First-principles data

ordered In₀.₇₅Ga₀.₂₅N [Cm], start: HSE06
functional: G0W0 from HSE06 (with r2SCAN's spin-orbit coupling added)
lowest direct HSE06+G0W0 bandgap with SOC: 1.31 eV
difference between the lowest direct and fundamental band gaps (E_dir − Eg) from G₀W₀ on top of HSE06, including SOC: 0.00 eV